Computed values

* elementary step CH₃C(CH₂)C(CH₂)(CH₃)O* + * → CH₃C(CH)C(CH₂)(CH₃)O* + H* on Ru(0001): harmonic transition-state theory on RPBE//rev-vdW-DF2 lg(k_fwd/s⁻¹) at 200 °C 9.6, lg(k_fwd/s⁻¹) at 300 °C 10.2, lg(k_fwd/s⁻¹) at 400 °C 10.7, log10 of the site-normalized backward rate constant in s⁻¹ at unit coverages, 300 °C 7.8
* CH₃CH(ads) → CH₃(ads) + CH(ads) on Ir(211): harmonic transition-state theory on optB88-vdW//rev-vdW-DF2 (remark: the same calculation in rev-vdW-DF2 missed its lab check on barriers) lg(k_fwd/s⁻¹) at 200 °C 2.4, lg(k_fwd/s⁻¹) at 300 °C 4.2, lg(k_fwd/s⁻¹) at 400 °C 5.5, log10 of the site-normalized backward rate constant in s⁻¹ at unit coverages, 300 °C 1.9
* loss of one H atom from adsorbed CH₃CCH₃ to the Co/Si-terminated CoSi(100) surface, leaving CH₃CCH₂* and H*: harmonic transition-state theory on r2SCAN+rVV10//rev-vdW-DF2 (remark: the same calculation in rev-vdW-DF2 missed its lab check on barriers; the slab's lower magnetic state isn't used) lg(k_fwd/s⁻¹) at 200 °C 11.1, lg(k_fwd/s⁻¹) at 300 °C 11.5, lg(k_fwd/s⁻¹) at 400 °C 11.8, log10 of the site-normalized backward rate constant in s⁻¹ at unit coverages, 300 °C 10.1
* elementary step CH₃CH₂I* + * → C₂H₅* + I* on Co(0001): harmonic transition-state theory on optB88-vdW//rev-vdW-DF2 (remark: the same calculation in rev-vdW-DF2 missed its lab check on barriers; the barrier may be too low, as DFT didn't follow the whole path) lg(k_fwd/s⁻¹) at 200 °C 11.6, lg(k_fwd/s⁻¹) at 300 °C 11.9, lg(k_fwd/s⁻¹) at 400 °C 12.2, log10 of the site-normalized backward rate constant in s⁻¹ at unit coverages, 300 °C 1.8, log10 of the probability of reaction per surface impingement from the gas at 300 °C 0.0
* reaction dmap* → CH3N(CH3)CH2C(CH3)O* + H* on Al-terminated θ-CuAl2(001), dmap: 1-dimethylamino-2-propoxide: harmonic transition-state theory on r2SCAN+rVV10//rev-vdW-DF2 (remark: the same calculation in rev-vdW-DF2 missed its lab check on barriers; the saddle has no imaginary mode on a rigid slab) lg(k_fwd/s⁻¹) at 200 °C -5.9, lg(k_fwd/s⁻¹) at 300 °C -2.6, lg(k_fwd/s⁻¹) at 400 °C -0.2, log10 of the site-normalized backward rate constant in s⁻¹ at unit coverages, 300 °C 0.5
* the reaction CCN* → C2* + N* on Al/Co-terminated CoAl(110): harmonic transition-state theory on rev-vdW-DF2 (remark: this method missed its lab check on barriers) lg(k_fwd/s⁻¹) at 200 °C -2.8, lg(k_fwd/s⁻¹) at 300 °C -0.3, lg(k_fwd/s⁻¹) at 400 °C 1.5
* elementary step CH₃C* + * → CH₂C* + H* on W(110): harmonic transition-state theory on r2SCAN+rVV10//rev-vdW-DF2 (remark: the same calculation in rev-vdW-DF2 missed its lab check on barriers) lg(k_fwd/s⁻¹) at 200 °C 6.9, lg(k_fwd/s⁻¹) at 300 °C 7.8, lg(k_fwd/s⁻¹) at 400 °C 8.4, log10 of the site-normalized backward rate constant in s⁻¹ at unit coverages, 300 °C 6.0
* the reaction CH3N* → CH2N* + H* on Si-terminated ZrSi2(021) (axes c < a < b): harmonic transition-state theory on r2SCAN+rVV10//rev-vdW-DF2 (remark: the same calculation in rev-vdW-DF2 missed its lab check on barriers) lg(k_fwd/s⁻¹) at 200 °C 4.4, lg(k_fwd/s⁻¹) at 300 °C 5.9, lg(k_fwd/s⁻¹) at 400 °C 6.9, log10 of the site-normalized backward rate constant in s⁻¹ at unit coverages, 300 °C 6.9
* OH* + * → H* + O* on Rh(211), with * a surface site: harmonic transition-state theory on rev-vdW-DF2 (remark: this method missed its lab check on barriers) lg(k_fwd/s⁻¹) at 200 °C 5.0, lg(k_fwd/s⁻¹) at 300 °C 6.4, lg(k_fwd/s⁻¹) at 400 °C 7.4, log10 of the site-normalized backward rate constant in s⁻¹ at unit coverages, 300 °C 6.4
* MoO(C₂H₅)Cl₃(ads) → MoOCl₃(ads) + C₂H₅(ads) on Mo(110): harmonic transition-state theory on RPBE//rev-vdW-DF2 (remark: only an estimate, as no saddle converged) lg(k_fwd/s⁻¹) at 200 °C 5.8, lg(k_fwd/s⁻¹) at 300 °C 7.0, lg(k_fwd/s⁻¹) at 400 °C 7.8, log10 of the site-normalized backward rate constant in s⁻¹ at unit coverages, 300 °C -0.3
* step in which adsorbed TiI₄ and adsorbed AlI₂ react to give adsorbed AlI₃ and adsorbed TiI₃ on Al-terminated Al₃Ti(110): harmonic transition-state theory on RPBE//rev-vdW-DF2 (remark: close to its periodic image, so may depend on the cell's size; further bonds break past the saddle) log10 of the forward reaction rate per site in s⁻¹ at unit coverages and 200 °C 6.8, log10 of the forward reaction rate per site in s⁻¹ at unit coverages and 300 °C 7.8, log10 of the forward reaction rate per site in s⁻¹ at unit coverages and 400 °C 8.5, log10 of the site-normalized backward rate constant in s⁻¹ at unit coverages, 300 °C 6.5
* reaction Ir(acac)(CO)* → Ir(CO)* + acac* on Si-terminated IrSi(011) (axes b < a < c), acac: acetylacetonate: harmonic transition-state theory on r2SCAN+rVV10//rev-vdW-DF2 (remark: the same calculation in rev-vdW-DF2 missed its lab check on barriers; the barrier may be far too high, as the path may not begin at the reactant's lowest pose) lg(k_fwd/s⁻¹) at 200 °C -5.5, lg(k_fwd/s⁻¹) at 300 °C -2.0, lg(k_fwd/s⁻¹) at 400 °C 0.5, log10 of the site-normalized backward rate constant in s⁻¹ at unit coverages, 300 °C 0.7
* fragmentation of adsorbed Al(CH₃)Cl into AlCl and CH₃ adspecies on Al-terminated Al₃Ta(110): harmonic transition-state theory on optB88-vdW//rev-vdW-DF2 (remark: the same calculation in rev-vdW-DF2 missed its lab check on barriers; the saddle has no imaginary mode on a rigid slab) lg(k_fwd/s⁻¹) at 200 °C 5.1, lg(k_fwd/s⁻¹) at 300 °C 6.5, lg(k_fwd/s⁻¹) at 400 °C 7.4, log10 of the site-normalized backward rate constant in s⁻¹ at unit coverages, 300 °C 11.8
* the reaction WBr* + H* → W* + HBr* on Si-terminated tetragonal WSi2(112): harmonic transition-state theory on RPBE//rev-vdW-DF2 (remark: no saddle was found on the path) log10 of the forward reaction rate per site in s⁻¹ at unit coverages and 200 °C -16.7, log10 of the forward reaction rate per site in s⁻¹ at unit coverages and 300 °C -11.3, log10 of the forward reaction rate per site in s⁻¹ at unit coverages and 400 °C -7.4
* Mo(NH₃)(CO)(ad) → Mo(NH₂)(CO)(ad) + H(ad) on β-Mo₂N(001) (Mo/N-terminated): harmonic transition-state theory on RPBE//rev-vdW-DF2 lg(k_fwd/s⁻¹) at 200 °C 0.0, lg(k_fwd/s⁻¹) at 300 °C 2.0, lg(k_fwd/s⁻¹) at 400 °C 3.5, log10 of the site-normalized backward rate constant in s⁻¹ at unit coverages, 300 °C -2.4
* loss of one I atom from adsorbed SiBr₃I to the surface, forming SiBr₃* and I*, on Si-terminated TiSi₂ (C54) (111): harmonic transition-state theory on rev-vdW-DF2 (remark: this method missed its lab check on barriers) lg(k_fwd/s⁻¹) at 200 °C 11.0, lg(k_fwd/s⁻¹) at 300 °C 11.3, lg(k_fwd/s⁻¹) at 400 °C 11.5, log10 of the site-normalized backward rate constant in s⁻¹ at unit coverages, 300 °C 0.0, log10 of the probability of reaction per surface impingement from the gas at 300 °C -1.5
* reaction Sc(C2H5)Cp2* → ScCp2* + C2H5* on Al/Sc-terminated Al3Sc(111): harmonic transition-state theory on optB88-vdW//rev-vdW-DF2 (remark: the same calculation in rev-vdW-DF2 missed its lab check on barriers; the saddle has no imaginary mode on a rigid slab) lg(k_fwd/s⁻¹) at 200 °C 12.4, lg(k_fwd/s⁻¹) at 300 °C 12.4, lg(k_fwd/s⁻¹) at 400 °C 12.4, log10 of the site-normalized backward rate constant in s⁻¹ at unit coverages, 300 °C 8.4
* bond scission in SiClI* yielding SiI* + Cl* on Si-terminated TiSi(210) (axes chosen so that b < c < a): harmonic transition-state theory on optB88-vdW//rev-vdW-DF2 (remark: the same calculation in rev-vdW-DF2 missed its lab check on barriers) lg(k_fwd/s⁻¹) at 200 °C 11.1, lg(k_fwd/s⁻¹) at 300 °C 11.5, lg(k_fwd/s⁻¹) at 400 °C 11.7, log10 of the site-normalized backward rate constant in s⁻¹ at unit coverages, 300 °C 11.4
* reaction Ti(N(CH3)2)3(NH2)(Cp)* → Ti(N(CH3)2)2(NH2)(Cp)* + N(CH3)2* on N/Ti-terminated TiN(100): harmonic transition-state theory on r2SCAN+rVV10//rev-vdW-DF2 (remark: the same calculation in rev-vdW-DF2 missed its lab check on barriers) lg(k_fwd/s⁻¹) at 200 °C 8.9, lg(k_fwd/s⁻¹) at 300 °C 10.1, lg(k_fwd/s⁻¹) at 400 °C 10.9, log10 of the site-normalized backward rate constant in s⁻¹ at unit coverages, 300 °C -3.7
* reaction Pt(CH2)(CH3)2(Cp)* → Pt(CH3)2(Cp)* + CH2* on Si-terminated PtSi(011) (axes b < a < c): harmonic transition-state theory on rev-vdW-DF2 (remark: this method missed its lab check on barriers) lg(k_fwd/s⁻¹) at 200 °C 2.1, lg(k_fwd/s⁻¹) at 300 °C 4.1, lg(k_fwd/s⁻¹) at 400 °C 5.5, log10 of the site-normalized backward rate constant in s⁻¹ at unit coverages, 300 °C 5.2
* the reaction TaBr5* + SiH3* → TaBr4* + SiH3Br* on Si-terminated TaSi2(10-12): harmonic transition-state theory on rev-vdW-DF2 (remark: this method missed its lab check on barriers; a lower path, on which other bonds change too, may exist; the barrier may be far too high, as the path may not begin at the reactant's lowest pose; only an estimate, as no saddle converged) log10 of the forward reaction rate per site in s⁻¹ at unit coverages and 200 °C -2.9, log10 of the forward reaction rate per site in s⁻¹ at unit coverages and 300 °C -0.1, log10 of the forward reaction rate per site in s⁻¹ at unit coverages and 400 °C 1.9, log10 of the site-normalized backward rate constant in s⁻¹ at unit coverages, 300 °C 1.7
* MoOCl₂_ads → MoOCl_ads + Cl_ads on silicon-terminated tetragonal MoSi₂(112): harmonic transition-state theory on RPBE//rev-vdW-DF2 lg(k_fwd/s⁻¹) at 200 °C 12.3, lg(k_fwd/s⁻¹) at 300 °C 12.4, lg(k_fwd/s⁻¹) at 400 °C 12.5, log10 of the site-normalized backward rate constant in s⁻¹ at unit coverages, 300 °C 2.7